Calculations on interstitial H near Si3N4-covered polar faces of GaN (interface 2: Si3N4 on the (000-1) N-terminated face of GaN, site 4.9 Å into the GaN, bonded to 1 N at q = +1, to 3 Ga at q = -1) with r2SCAN (remark: one site in one model; shallow levels aren't counted) yield a stable charge from the valence band maximum to the conduction band minimum of GaN of 1 e.